[r2SCAN] NbPd5Ag2 (No. 139): unit-cell edge length a = 4.000 angstrom, c-axis lattice parameter = 15.68 angstrom
[PBEsol] Zr2Ti2N3(001) surface (No. 12), 10.2 Å thick layer: surface energy γ = 2.2 J/m^2
[HSE12s] CaScHf2N4 (No. 74): electronic density of states near the Fermi level (within about 0.4 eV) = 0.145 states/eV per atom
[HSE06] Hf3TiN4 (No. 12), N-site O (ON) (site 1 of 5), 1/24 substitution: electronic density of states near the Fermi level (within about 0.4 eV) = 0.302 states/eV per atom